Simulation summary

monoclinic HfO2 in P21/c, Sc on Hf's site next to W on Hf's site, charge 0, spin 1/2, about C1 symmetry, nucleus: O with 1 W at 1.90 Å, 1 Hf at 2.10 Å and 1 Sc at 2.26 Å, 1.9 Å from the atom with the most spin | DD-PBE0 on HSE06 geometries | isotropic ¹⁷O hyperfine coupling a 0.50 MHz | axial ¹⁷O hyperfine coupling b (A∥ = a + 2b) -6.29 MHz | quadrupole coupling eQVzz/h of ¹⁷O -2.69 MHz | net spin on the atom (in its Voronoi cell) 0.036 electrons